Simulation summary

Formula, Symmetry, Method, Calculated band gap E_g [eV]
PbSi₃C₃Sn, R3m, r²SCAN, 0.00